Calculated properties

Task: estimate the optB88-vdW result for N-site Se (Se(N)) in B1 YN (1 in every 27 substituted) (remark: doubtful: it includes the strain energy of another functional's geometry).
Answer: energy of substitution 1.60 eV

Task: estimate the DFT-LDA result for In-site Ga (Ga(In)) in monoclinic MgCuInTe3 (Cm, #8) (1 in every 6 substituted).
Answer: energy of substitution 0.00 eV

Task: estimate the rVV10 result for Sb-site Sn (Sn(Sb)) (site 2 of 2) in monoclinic SbS2 (C2/m, #12) (1 in every 12 substituted).
Answer: energy of substitution 0.09 eV

Q: What does DFT-LDA give for Mg-site Sc (Sc(Mg)) in trigonal Sr3Mg2Cu2As4 (P-3m1, #164) (1 in every 8 substituted) (remark: doubtful: it includes the strain energy of another functional's geometry)?
A: The energy of substitution is -0.14 eV.

Q: What does DFT-LDA give for Pd-site Cu (Cu(Pd)) in orthorhombic Mg2YPd (Cmcm, #63) (1 in every 6 substituted) (remark: doubtful: it includes the strain energy of another functional's geometry)?
A: The energy of substitution is 1.55 eV.

Q: What does DFT (PBEsol) give for Se-site Cl (Cl(Se)) (site 2 of 3) in trigonal Cd8SSe3Te4 (P3m1, #156) (1 in every 9 substituted)?
A: The energy of substitution is 0.27 eV.

Q: What does PET-MAD-S 1.6 (machine-learned potential) give for Si-site As (As(Si)) in tetragonal Co2ZrSi2 (I4/mmm, #139) (1 in every 10 substituted)?
A: The energy of substitution is 0.47 eV.

Q: What does hybrid DFT (HSE06) give for Ge-site Co (Co(Ge)) in hexagonal Hf5Ge3 (P6_3/mcm, #193) (1 in every 12 substituted) (remark: doubtful)?
A: The energy of substitution is 2.50 eV.

Task: estimate the r2SCAN+SOC result for Sn substituting for Sb in SrCu2AsSb (P4/nmm) (1 in 8) (remark: doubtful: it includes the strain energy of another functional's geometry).
Answer: energy of substitution 0.68 eV

Q: What does r2SCAN+rVV10 give for Al-site In (In(Al)) in rhombohedral CaAl2B2O7 (R32, #155) (1 in every 8 substituted) (remark: doubtful: it includes the strain energy of another functional's geometry)?
A: The energy of substitution is 4.77 eV.

Task: estimate the hybrid DFT (HSE06) result for Cr substituting for W in WZn6 (Fm-3m) (1 in 4) (remark: doubtful).
Answer: energy of substitution -0.08 eV

Task: estimate the PET-OMAD-S (machine-learned potential) result for Zn-site In (In(Zn)) (5-fold site) in tetragonal BaPtZn3 (I4mm, #107) (1 in every 15 substituted).
Answer: energy of substitution -0.13 eV

Q: What does hybrid DFT (HSE06) give for Mo-site W (W(Mo)) (3-fold site) in trigonal HfMoCN (P31m, #157) (1 in every 9 substituted)?
A: The energy of substitution is 0.09 eV.

Q: What does r2SCAN+SOC give for Te substituting for Se in Ni3In2Se2 (R-3m) (1 in 8)?
A: The energy of substitution is 0.88 eV.

Q: What does MACE-MPA-0 (machine-learned potential) give for N-site S (S(N)) (site 1 of 2) in triclinic In4N2PAs (P1, #1) (1 in every 8 substituted)?
A: The energy of substitution is -1.73 eV.

Task: estimate the mBEEF result for Ag substituting for Si (site 1 of 3) in Fe11Si5 (Pm-3m) (1 in 10) (remark: doubtful: it includes the strain energy of another functional's geometry).
Answer: energy of substitution 3.26 eV

Task: estimate the r2SCAN+D3(BJ) result for Sb-site Bi (Bi(Sb)) (next to 3 S and 3 Te) in rhombohedral Sb2S2Te (R3m, #160) (1 in every 14 substituted) (remark: doubtful: the cells may differ in a second way, such as a distortion that only some of them made, so their differences needn't come from the stated change).
Answer: energy of substitution -0.57 eV

Task: estimate the rMS-RPBEl result for Au substituting for Pb in galena (PbS) (Fm-3m) (1 in 16) (remark: doubtful: it includes the strain energy of another functional's geometry).
Answer: energy of substitution 1.71 eV

Task: estimate the DFT (PBEsol) result for Ga-site Cd (Cd(Ga)) in B2 CoGa (Pm-3m, #221) (1 in every 16 substituted).
Answer: energy of substitution 1.48 eV

Q: What does r2SCAN+rVV10 give for S-site Pb (Pb(S)) in rhombohedral GaS (R-3m, #166) (1 in every 14 substituted)?
A: The energy of substitution is 3.88 eV.

Q: What does DFT-LDA give for In substituting for Ge (next to 6 Se) in Sn2Ge2SSe7 (P1) (1 in 4) (remark: doubtful: it includes the strain energy of another functional's geometry)?
A: The energy of substitution is -0.27 eV.

Q: What does hybrid DFT (HSE06) give for Cu-site Au (Au(Cu)) (site 2 of 2) in D0a Cu3Al (1 in every 24 substituted)?
A: The energy of substitution is -0.19 eV.

Q: What does rMS-RPBEl give for Se-site P (P(Se)) (5-fold site) in monoclinic CaY2Se4 (P2/m, #10) (1 in every 16 substituted) (remark: doubtful: it includes the strain energy of another functional's geometry)?
A: The energy of substitution is 2.48 eV.

Q: What does MACE-MPA-0 (machine-learned potential) give for Cu-site Li (Li(Cu)) (next to 8 In and 2 Ni) in orthorhombic NiAgCu2In8 (C222, #21) (1 in every 6 substituted)?
A: The energy of substitution is -0.46 eV.

Q: What does optPBE-vdW give for Na substituting for Ca (16-fold site) in Ca3PdZn8 (C2/m) (1 in 9)?
A: The energy of substitution is 0.77 eV.

Task: estimate the rVV10 result for Te-site Cl (Cl(Te)) (site 3 of 3) in monoclinic GaTe (1 in every 18 substituted) (remark: doubtful).
Answer: energy of substitution -0.20 eV

Task: estimate the r2SCAN+D4 result for Cl substituting for Se (14-fold site) in La4N2Se3 (C2/c) (1 in 12) (remark: doubtful: it includes the strain energy of another functional's geometry).
Answer: energy of substitution -0.08 eV

Task: estimate the SevenNet-0 (machine-learned potential) result for Cu-site Mn (Mn(Cu)) (next to 10 Cu and 2 In) in cubic Cu7In (Fm-3m, #225) (1 in every 28 substituted).
Answer: energy of substitution 0.42 eV

Task: estimate the DFT (PBEsol) result for Cd substituting for Au (site 1 of 3) in Au5Cu3 (Cmmm) (1 in 20).
Answer: energy of substitution -0.29 eV

Q: What does DFT (PBEsol) give for Sb-site S (S(Sb)) (next to 4 Ga) in rhombohedral Ga3Al2P3Sb2 (R3m, #160) (1 in every 8 substituted)?
A: The energy of substitution is -0.54 eV.

Task: estimate the vdW-DF result for Co-site Ni (Ni(Co)) in cubic Rh7Co (Fm-3m, #225) (1 in every 4 substituted) (remark: not the ground state; doubtful: it includes the strain energy of another functional's geometry).
Answer: energy of substitution -0.02 eV

Q: What does DFT-LDA give for Mg-site Ca (Ca(Mg)) in orthorhombic MgSnPAs (I2_12_12_1, #24) (1 in every 10 substituted) (remark: doubtful: it includes the strain energy of another functional's geometry)?
A: The energy of substitution is -0.36 eV.